| formula | symmetry | case | theory | remark | result | experimental value |
|---|---|---|---|---|---|---|
| GeO | P4/nmm, #129 | - | rVV10 | - | C11 97.91 GPa; C12 113.5 GPa; C13 13.00 GPa; C33 35.71 GPa; C44 21.54 GPa | - |
| InGaAlAs₃ | Imm2, #44 | (010)-oriented surface, 6.2 Å slab | HSE06@PBE | - | electron affinity χ 4.49 eV | - |
| ScTaGa2Si2 | C2 | - | PBE | - | length of lattice vector a 5.084 Å; b-axis length 8.661 Å; length of lattice vector c 5.147 Å; D_calc 7.007 g/cm³; nearest-neighbor distance averaged over all atoms 2.684 Å; average distance between Ga and its 10 nearest neighbours 2.829 Å | - |
| Ti3CN2 | P-3m1 | O substituting for N, 1 in 8 | SevenNet-0 (machine-learned potential) | - | energy of substitution -1.70 eV | - |
| BaLi₂GeS₄ | I-42m, #121 | - | r²SCAN | - | length of lattice vector a 6.666 Å; length of lattice vector c 8.142 Å; D_calc 3.232 g/cm³; nearest-neighbor distance averaged over all atoms 2.418 Å; minimum distance between any two atoms 2.220 Å | a = 6.638, c = 8.033 Å (tetragonal), density = 3.303 g/cm³ (tetragonal, calculated from X-ray cell) |
| TiTaGe₂Si₂ | C2, #5 | - | PBE | - | length of lattice vector a 4.934 Å; b-axis length 8.520 Å; length of lattice vector c 5.022 Å; D_calc 7.755 g/cm³; nearest-neighbor distance averaged over all atoms 2.598 Å; conventional-cell β 119.2 ° | - |
| GeSSe | C2 | Ga substituting for Ge, 1 in 12 | PBEsol | doubtful: the moment doesn't fit the electron count, so bands are partly filled on this k-mesh | net spin magnetisation per cell 0.656 μ_B; largest local magnetic moment (spin contribution) 0.058 μ_B | - |
| Li | - | slab model of the (11-20) surface, ca. 8 Å thick, outermost lithium exchanged for yttrium | LDA | - | density of states within about 0.2 eV of the Fermi energy 1.519 states/eV per atom | - |
| In₉AlGa₂N₁₂ | P31m, #157 | - | GFN1-xTB (tight binding) | - | bulk modulus B 81 GPa | - |
| Zr2SiGe | P21/m | (010) surface, 7.7 Å film | LDA | - | E_vac − E_F 3.52 eV | - |
| NaSi2N3 | Cmc21 | Cd substituting for Na, 25% Cd | HSE06 | doubtful | net spin magnetisation per cell 0.333 μ_B; largest local magnetic moment (spin contribution) 0.112 μ_B | - |
| TiFe | R-3m, #166 | - | PBE | - | density of states within about 0.4 eV of the Fermi energy 0.376 states/eV per atom | - |
| PtCuAl₄ | R-3m, #166 | neutral Cᵢ, supercell size: 24 atoms, reference: pure elements | optB86b-vdW | doubtful: it includes the strain energy of another functional's geometry | E_form 2.45 eV | - |
| PdTa₂Se₅ | Cmcm, #63 | - | PET-OMat-S (machine-learned potential) | doubtful: it includes the strain energy of another functional's geometry | formation energy from the elements -0.68 eV per atom | - |
| In3As2Sb | P3m1 | (11-20) surface, 8.8 Å film | PBE | - | calculated bandgap 0.87 eV | - |
| ZrS | P6₃/mmc, #194 | (10-10)-oriented surface, 11.6 Å slab | LDA | doubtful: it includes the strain energy of another functional's geometry | surface energy σ 1.50 J/m2 | - |